First-principles data

Langmuir–Hinshelwood step between Rh(hfac)* and O* forming Rh* and CF3C(O)2CHC(CF3)O* on Rh(100), hfac: hexafluoroacetylacetonate by rev-vdW-DF2 (remark: this method missed its lab check; a bond is so stretched that an adsorbate may be little more than its pieces; the saddle is only one stage's, and another may be higher; the barrier may be too low, as DFT didn't follow the whole path; the barrier may be far too high, as the path may not begin at the reactant's lowest pose; DFT didn't follow the whole path) -> activation barrier from the separately adsorbed reactants 1.45 eV
reaction AlCl* + H* → Al* + HCl* on Al-terminated D023-ZrAl3(110) by r2SCAN+rVV10//rev-vdW-DF2 (remark: the same calculation in rev-vdW-DF2 missed its lab check; only an estimate, as no saddle converged) -> activation barrier from the separately adsorbed reactants 2.12 eV
Al(CH3)3* + MoCl5* → Al(CH3)3Cl* + MoCl4* on Mo(111) by optB88-vdW//rev-vdW-DF2 (remark: the same calculation in rev-vdW-DF2 missed its lab check; only an estimate, as no saddle converged; further bonds break past the saddle; the top lies below the separated reactants or products) -> activation barrier from the separately adsorbed reactants 0.14 eV
NH3 + O → NH2 + OH reaction with all species adsorbed on Ir(100) by optB88-vdW//rev-vdW-DF2 (remark: the same calculation in rev-vdW-DF2 missed its lab check; a lower minimum lies just before the saddle) -> activation barrier from the separately adsorbed reactants 0.52 eV